{"formula": "AlIn₂Mn₅", "sg": "I4/mmm", "xc": "HISS", "calculated band gap [eV]": 0.00}
{"formula": "HfPd", "sg": "Pmma", "xc": "HSE06", "calculated band gap [eV]": 0.00}
{"formula": "C₆H₆IP", "sg": "P2₁/m", "xc": "r2SCAN+D3(BJ)", "calculated band gap [eV]": 2.87}
{"formula": "Ag₃Co₆Rh", "sg": "P3m1", "xc": "HSEsol", "calculated band gap [eV]": 0.00}
{"formula": "TiRhCoTl", "sg": "I-4m2", "case": "on the lattice of TiRhCoCd", "xc": "r2SCAN", "calculated band gap [eV]": 0.00}
{"formula": "As₂BaSb", "sg": "C2/m", "case": "pressure: 2 GPa", "xc": "HSE06", "calculated band gap [eV]": 0.00}
{"formula": "C₃Ti₂Zr", "sg": "Immm", "xc": "PBEsol", "calculated band gap [eV]": 0.00}
{"formula": "Ni₅Si", "sg": "Pmmn", "case": "non-spin-polarized", "xc": "HSE06", "calculated band gap [eV]": 0.00}
{"formula": "AsGa₆N₂P₃", "sg": "Cm", "xc": "PBEsol", "calculated band gap [eV]": 0.00}
{"formula": "AlCd₃Pt₄", "sg": "I4/mmm", "xc": "TM", "calculated band gap [eV]": 0.00}
{"formula": "AlB2-type TaB2", "sg": "P6/mmm", "case": "+3.6% shear strain between [0001] and [11-20]", "xc": "WC", "calculated band gap [eV]": 0.00, "measured": "unstrained TaB2 (P6/mmm): band gap = 0 eV (metallic, no gap)"}
{"formula": "O₈P₂PbTi", "sg": "C2/m", "case": "using the CaTiP₂O₈ cell parameters", "xc": "HSE06", "calculated band gap [eV]": 3.65}
{"formula": "CuNi₅", "sg": "P6̄m2", "xc": "HSE06", "calculated band gap [eV]": 0.00}
{"formula": "Al₃Ca₂MgPd₄", "sg": "P4̄m2", "xc": "TASK", "calculated band gap [eV]": 0.00}
{"formula": "C₁₂H₁₀Cl₂ZnN₂O₄", "sg": "P1̄", "xc": "HSE06+D3", "calculated band gap [eV]": 3.67}
{"formula": "BiLiO₆Sc₂", "sg": "R3", "case": "R3-type order, 25% pairs of dissimilar atoms", "xc": "HSE06", "calculated band gap [eV]": 3.87}
{"formula": "Cu₉GeIn₂", "sg": "P4/mmm", "case": "(110) in-plane biaxial strain of -1%", "xc": "HSE06", "calculated band gap [eV]": 0.00}
{"formula": "O₅Ta₂", "sg": "C2/m", "case": "under biaxial strain of -2.25% in the (010) plane, other dimensions fixed", "xc": "DD-RSH-CAM", "calculated band gap [eV]": 6.28, "measured": "unstrained O5Ta2 (phase not stated): band gap = 4.0 eV (approximate)"}
{"formula": "GaPd₂", "sg": "C2/m", "xc": "PBEsol", "calculated band gap [eV]": 0.00}
{"formula": "C₆H₁₀INPbS₂", "sg": "P1̄", "xc": "rVV10", "calculated band gap [eV]": 2.71}
{"formula": "MgPb₄SeTe₄", "sg": "I4/mmm", "case": "using the Pb₄CdSeTe₄ cell parameters", "xc": "B3LYP", "calculated band gap [eV]": 1.87}
{"formula": "ordered MgS₀.₂₅Se₀.₇₅", "sg": "Pmm2", "xc": "evGW0@r2SCAN", "calculated band gap [eV]": 4.59}
{"formula": "Br₂CdCl₂K₂", "sg": "I4/mmm", "xc": "LDA (VWN)", "calculated band gap [eV]": 2.57}
{"formula": "Bi₂CaO₆Ti", "sg": "R3", "xc": "LAK", "calculated band gap [eV]": 3.57}
{"formula": "Ba₂HfOS₃", "sg": "Immm", "xc": "evGW0@r2SCAN", "calculated band gap [eV]": 3.21}
{"formula": "Y3PdIn5", "sg": "P-62m", "case": "+1.5% uniaxial strain along [1-100], other dimensions held", "xc": "r2SCAN", "calculated band gap [eV]": 0.00}
{"formula": "FeSnU", "sg": "P6̄2m", "xc": "PBEsol+SOC", "remark": "doubtful", "calculated band gap [eV]": 0.00}
{"formula": "Br₅Lu₂", "sg": "P2₁/m", "case": "uniaxial [010] strain of -3%", "xc": "HISS", "calculated band gap [eV]": 0.00}
{"formula": "Al₄CdSSb₄", "sg": "R3m", "xc": "r2SCAN", "calculated band gap [eV]": 1.00}
{"formula": "SbSeTl", "sg": "Cm", "xc": "SCAN0", "calculated band gap [eV]": 0.92}
{"formula": "Sc2CdS4", "sg": "Fd-3m", "xc": "r2SCAN", "calculated band gap [eV]": 1.36, "measured": "band gap = 2.3 eV (spinel)"}
{"formula": "PPd₂SnSr", "sg": "I4mm", "case": "(001) in-plane biaxial strain of +2.4%", "xc": "HSE06", "calculated band gap [eV]": 0.00}